DFT results

formula  space group  system  method  net spin on all the Al atoms [electrons]  net spin on all the N atoms [electrons]  net spin on all the O atoms [electrons]  net spin on all the Si atoms [electrons]
theta-alumina  C2/m  (Si_Al + N_O) complex, charge +1, spin 1/2, on the Al site with 4 O at a mean 1.77 Å and the O site with 3 Al at a mean 1.79 Å, about C1 symmetry  DD-PBE0 on HSE06 geometries  -0.01  0.85  0.15  0.01